Calculations on MgZn3O4 [P-4m2] (+1% biaxial strain in the (001) plane) with PBEsol yield an energy relative to the unstrained cell of 0.633 meV/atom and a mean in-plane stress, positive in tension of 0.908 GPa. With r²SCAN, we obtain for At₂CsFr [P4/mmm] ((001) biaxial strain, ε = +1.6%) an energy relative to the unstrained cell of 2.000 meV/atom and a mean in-plane stress, positive in tension of 0.364 GPa. With r2SCAN+D3(BJ), we obtain for Ga₅InSe₃Te₃ [Cm] (+2% strain along the [010] axis, no transverse cell relaxation) an energy relative to the unstrained cell of 2.805 meV/atom and a uniaxial stress, positive in tension of 1.534 GPa. With PET-MAD-S 1.6 (machine-learned potential), we obtain for ordered Ga₀.₂Al₀.₈P [I4̄] ((110) biaxial strain, ε = +0.5%) an energy relative to the unstrained cell of 0.444 meV/atom and a mean in-plane stress, positive in tension of 0.715 GPa.